Computed values

Hf3TaC4 [P4/mmm] was studied in PET-MAD-S 1.6 (machine-learned potential) (remark: without LO-TO splitting), where its highest Γ-point phonon frequency equals 628 cm-1.